First-principles data

compound & space group & theory & ZrOTe–ZrOS mixing energy (P63mc endmembers as reference) [meV atom⁻¹] \\
\hline
monoclinic Zr$_{4}$O$_{4}$TeS$_{3}$ & No. 8 & rev-vdW-DF2 & 25.14 \\